Simulation summary

* Fr2NaGaF6 (space group Fm-3m): r²SCAN+D4+SOC (remark: doubtful) harmonic average of the effective mass of holes over crystal directions 1.601 mₑ